{"formula": "GeS", "case": "sheet, -0.75% uniaxial strain along a shortest lattice vector", "xc": "DFT (PBE)", "remark": "without LO-TO splitting", "top zone-centre optical mode [cm^-1]": 335}